Simulation summary

We ran r2SCAN on PtCdSn in Pnma and found that its solar absorptivity of a planar surface is 36 %, its plasmonic FOM (−Re ε/Im ε) at 633 nm is 0.16, its reflectivity R(λ = 633 nm) is 61 %, its T_vis (daylight, 10 nm thick film) is 19 %, its 633 nm reflectivity contrast between light polarizations is 10 points and its plasma frequency anisotropy ω_p,mid/ω_p,max along the principal axes is 0.84.
When ordered Na0.5Li0.5WNF4 in P1 is calculated with r2SCAN, the E_form is -2.43 eV atom⁻¹.
We ran r2SCAN on Mo2In7C in P-3m1 and found that its spectrally averaged (700–1350 nm) volume-normalised absorption of a small nanosphere in water is 1.5 μm² per μm³ and its spectrally averaged (400–700 nm) volume-normalised absorption of a small nanosphere in water is 7.3 μm² per μm³.
When TlF in P213 is calculated with optB86b-vdW, the theoretical E_g is 2.83 eV.
When NiScP in F-43m is calculated with r2SCAN, the crystallographic density D_x is 4.96 g/cc, the decomposition energy ΔE_d (compound minus competing phases) is 137 meV atom⁻¹ and the cohesive energy E_c is 5.17 eV atom⁻¹.
We ran r2SCAN+rVV10 on HI in P213 and found that its E_form is 0.03 eV atom⁻¹.
We ran r2SCAN+rVV10 on YNaF4 in P3 and found that its V/N is 11.8 Å³/atom.
When CuFe2GaTe4 in I-42m is calculated with r2SCAN+rVV10, the V/N is 27.1 Å³/atom.
We ran PBEsol on Bi2GaMg2 in P-3m1 and found that its crystallographic density D_x is 6.46 g/cc and its electronic density of states at the Fermi level N(E_F) is 0.50 per eV per atom.
When ThGeS in I4/mmm is calculated with r2SCAN+rVV10, the net magnetization is 0.00 μB per atom.
We ran r2SCAN on CaHAsO4 in P1 and found that its crystallographic density D_x is 3.53 g/cc, its decomposition energy ΔE_d (compound minus competing phases) is 2 meV atom⁻¹ and its cohesive energy E_c is 4.68 eV atom⁻¹. In the lab, CaHAsO4 (weilite, P-1) shows a density of 3.45 g/cm³ (calculated from X-ray cell).
When BaNaHI in P4/nmm is calculated with r2SCAN+rVV10, the E_form is -0.98 eV atom⁻¹.